First-principles data

When the F$_{O}$-N$_{O}$ associate in theta-Al$_{2}$O$_{3}$ (space group C2/m) (q = -1, S = 1/2, 3-fold and 4-fold coordinated O sites with mean Al–O distances of 1.83 and 1.93 Å, approximate C1 symmetry) is calculated with r2SCAN on HSE06 geometries (remark: this charge is never the stable one), the net spin on all the Al atoms is 0.56 electrons, the net spin on all the F atoms is 0.08 electrons, the net spin on all the N atoms is 0.00 electrons and the net spin on all the O atoms is 0.37 electrons. We ran r2SCAN on HSE06 geometries on Cd on Al's site in wurtzite AlN (space group P63mc) (charge 0, spin 1/2, about C3v symmetry) and found that its net spin on all the Al atoms is 0.00 electrons, its net spin on all the Cd atoms is 0.06 electrons and its net spin on all the N atoms is 0.94 electrons. When the Al$_{Hf}$-Si$_{Hf}$ associate in HfZrO$_{4}$ (space group Pc) (polar orthorhombic polymorph, (001) planes occupied alternately by hafnium and zirconium, defect with net charge 0, electron spin 1/2 and symmetry close to C1) is calculated with r2SCAN on HSE06 geometries (remark: a lower, rearranged state exists), the net spin on all the Al atoms is -0.01 electrons, the net spin on all the Hf atoms is 0.00 electrons, the net spin on all the O atoms is 1.02 electrons, the net spin on all the Si atoms is 0.00 electrons and the net spin on all the Zr atoms is -0.01 electrons.